Simulation summary

r²SCAN gives Ga substituting for Ge or Si at the interface between Si0.5Ge0.5 and the Ge(001) substrate (0.78×10¹⁴ per cm²) (remark: the alloy is an ordered stand-in) an E_seg (from bulk Ge) of 0.03 eV and an E_seg (relative to bulk Si0.5Ge0.5) of -0.16 eV.
r²SCAN predicts that substitutional La on the Co site at the CoSi2(001)/Si(001) interface (7-fold model) (0.84×10¹⁴ per cm²) (remark: another sort of site lies lower; the contact is strongly strained; an idealized interface; this method failed its lab check) has an E_seg (relative to bulk CoSi2) of -5.19 eV.
r²SCAN predicts that Ge in place of Si at the interface of Er3Si5(11-21) on Si(001) (0.42×10¹⁴ per cm²) (remark: an idealized interface; this method failed its lab check) has an E_seg (from bulk Si) of -0.24 eV, an E_seg (relative to bulk Er3Si5) of -0.19 eV and a Schottky barrier height change for electrons relative to the clean interface of 0.00 eV.
HSE gives Te substituting for Ge at the NiGe(101)/Ge(111) interface (1.79×10¹⁴ per cm²) (remark: the reference site may not be converged; an idealized interface; the same calculation in r2SCAN failed its lab check) an E_seg (from bulk Ge) of -2.69 eV, an E_seg (relative to bulk NiGe) of -1.23 eV and a partition energy in NiGe relative to Ge of -1.46 eV.
r²SCAN predicts that Y in place of Co at the interface of CoSi2(001) on Si(001), with half a plane of Co (0.84×10¹⁴ per cm²) (remark: another sort of site lies lower; the contact is strongly strained; an idealized interface; this method failed its lab check) has an E_seg (relative to bulk CoSi2) of -3.90 eV.
r²SCAN predicts that As in place of Si at the interface of TiN(001) on Si(001) (1.35×10¹⁴ per cm²) (remark: the reference site may not be converged; an idealized interface; this method failed its lab check) has an E_seg (from bulk Si) of -1.41 eV.
r²SCAN predicts that F in an interstitial site at the interface between NiSi0.5Ge0.5(10-1) and the Si0.5Ge0.5(111) substrate (0.94×10¹⁴ per cm²) (remark: another sort of site lies lower; an idealized interface; this method failed its lab check) has an E_seg (relative to bulk Si0.5Ge0.5) of -1.41 eV and an E_seg (relative to bulk NiSi0.5Ge0.5) of -2.72 eV.
r²SCAN predicts that In in place of Si at the interface of C49-TiSi2(131) on Si(111) (0.65×10¹⁴ per cm²) (remark: a nearly equal site gives another shift; an idealized interface; this method failed its lab check) has an E_seg (from bulk Si) of -1.31 eV, a segregation energy referenced to the C49-TiSi2 interior (negative favours the interface) of -1.03 eV and a Schottky barrier height change for electrons relative to the clean interface of -0.11 eV.